Simulation summary

a-InGaZnO4, In atom (with a share of the trapped electrons; neighbours O at 2.11, 2.27, 2.32, 2.40 and 2.44 Å; nearest metal Ga at 2.65 Å; 2.29 Å from the defect) at an O vacancy holding one H (charge -1; as H on metal; the missing O was bonded to 3 In and 1 Ga; nearest metals Ga at 2.0 Å, Ga at 2.2 Å, In at 2.3 Å, In at 2.3 Å and In at 2.9 Å); HSE06 on r²SCAN geometries (remark: such values missed their lab check, which had only other elements; a learned potential made the glass; metals trap two of the electrons, and in HSE06 such forms are almost never as stable as charge +1; includes a lasting rearrangement of the glass); ¹¹⁵In NMR quadrupolar coupling parameter C_Q -382 MHz; EFG asymmetry parameter η 0.15